Computed values

Compound, Symmetry, System, Method, Remark, Result
triclinic C10HgMn2O10, #2, +1.5% biaxial strain in the (010) plane, RS-DDH, -, computed Eg 5.00 eV
tetragonal Ni3CoFe2Re4, #99, -, DFT-LDA, -, magnetic moment per atom 0.53 μ_B/atom
cubic FeMn7, #225, -, r2SCAN meta-GGA, -, atomic volume 10.5 A^3/atom
SnS2, -, isolated sheet, DFT-LDA, -, computed min. direct gap 1.778 eV
rhombohedral VGaTi3Se8, #160, -, PET-OMat-S (machine-learned potential), -, ΔEf -0.98 eV/atom
orthorhombic Zn2MoTi2Zr, #65, -3% uniaxial strain along [001], r2SCAN meta-GGA, -, length of lattice vector a 4.561 Å; b lattice parameter 13.56 Å; unit cell dimension c 3.198 Å; calculated density 6.945 g/cm^3; mean distance to the closest neighbouring atom 2.722 Å; distance from zirconium to the closest atom in its first coordination shell 2.785 Å
IrNi5, Cmmm, -, DFT (PBEsol), -, largest atomic spin magnetic moment 0.550 μ_B
CuGeF4, C2/c, at 3 GPa, HSE06 hybrid DFT, -, length of lattice vector a 7.029 Å; b lattice parameter 11.06 Å; unit cell dimension c 5.038 Å; calculated density 4.527 g/cm^3; mean distance to the closest neighbouring atom 1.927 Å
cubic AgAlKFrCl6, #216, -, SCAN, doubtful, harmonic average of the effective mass of holes over crystal directions 1.169 m_0
trigonal SnLa2Br2, #164, -, GW (G0W0 from HSE06), -, computed min. direct gap 0.855 eV
tetragonal NiMnSi4, #123, -, r2SCAN meta-GGA, -, ΔEf -0.18 eV/atom
rhombohedral W2V3, #166, -, BEEF-vdW, -, atomic volume 14.5 A^3/atom
BeHgZn3Te5, Imm2, -, DD-r²SCANH, -, computed min. direct gap 1.950 eV
cubic HfAu3NaTe4, #215, -, r2SCAN meta-GGA, -, computed min. direct gap 1.067 eV
hexagonal Mn2NiCo, #187, -, r2SCAN meta-GGA, "doubtful: the run may have ended in a false, metastable or unconverged electronic or spin state", shear modulus (VRH average) 127.3 GPa; VRH-averaged elastic modulus E 333.2 GPa; C44 124.4 GPa
Mg4PdAu2, R-3m, -, HSE06 hybrid DFT, -, ΔEf -0.63 eV/atom
hexagonal W3TaSe8, #187, -, rev-vdW-DF2, -, atomic volume 21.0 A^3/atom
CaEuMg4Cu4, P-1, -, HSE12s, -, computed Eg 0.00 eV
monoclinic SnV2PtS8, #10, -, PET-OMat-S (machine-learned potential), doubtful: it includes the strain energy of another functional's geometry, ΔEf -0.50 eV/atom
monoclinic Sn5In2Ti4Ge, #8, -, HSE06 hybrid DFT, doubtful: it includes the strain energy of another functional's geometry, ΔEf -0.16 eV/atom
ZrRuCoAl, F-43m, on the lattice of ZrRuCoGa, HSE06 hybrid DFT, doubtful, computed min. direct gap 0.722 eV
monoclinic Ni5V, #12, -, PET-OMat-S (machine-learned potential), -, shear modulus (VRH average) 91.71 GPa; VRH-averaged elastic modulus E 238.8 GPa; Poisson's ratio (Voigt–Reuss–Hill average) 0.302; polycrystalline longitudinal sound velocity 6.110 km/s; transverse wave speed cT in a polycrystalline solid 3.256 km/s; elastic Debye temperature θD 486.7 K
rhombohedral C3Ge12Si, #160, -, PET-MAD-S 1.6 (machine-learned potential), -, shear modulus (VRH average) 50.87 GPa; VRH-averaged elastic modulus E 128.2 GPa; C11 151.8 GPa; C12 46.22 GPa; C13 52.44 GPa; C33 204.8 GPa
triclinic GaKBr6, #1, -2% uniaxial strain along [001], HSE06 hybrid DFT, -, computed min. direct gap 3.449 eV
tetragonal NiCo5NbTa, #123, -, PET-OMat-S (machine-learned potential), -, ΔEf -0.22 eV/atom
ReMoS4, -, "isolated sheet, +1.5% biaxial strain in its plane", DFT-LDA, -, E_vac − EF 4.55 eV
PbTa6C3Ge4, R3m, -, vdW-DF2, doubtful: it includes the strain energy of another functional's geometry, ΔEf 0.50 eV/atom
trigonal Ni2LaMgSb2, #164, -, SCAN, -, ΔEf -0.71 eV/atom
orthorhombic Cd3STe2, #44, -1% biaxial strain in the (001) plane, HSE06 hybrid DFT, -, computed Eg 1.12 eV
trigonal Ga6N2P3As, #156, -, r2SCAN meta-GGA, -, K0 100 GPa
NaC12, -, isolated sheet, r²SCAN+rVV10, doubtful: it includes the strain energy of another functional's geometry, ΔEf -0.03 eV/atom
rhombohedral CuAgCl6, #148, -, r2SCAN meta-GGA, -, computed Eg 0.00 eV